Calculated properties

- TiN [Fm-3m], (243) surface, unreconstructed, vicinal to Ti-ended (111), second lowest-energy edge termination in PBEsol at midway chemical potentials, whose least coordinated atom is Ti with 2 neighbours, stoichiometric: DFT (PBEsol) (remark: not checked against measurements) vacuum work function 3.9 eV [measured: TiN (Fm-3m): work function 3.75 eV]
- cobalt(20-23) [#194], miscut from (10-11), no reconstruction, short first interlayer spacing on the terrace, second-lowest-energy step-edge termination (PBEsol), minimum coordination number 7 at Co: RPBE on rescaled PBEsol geometries (remark: not checked against measurements) vacuum work function 4.4 eV [measured: Co (phase not stated): work function 5 eV (typical literature value)]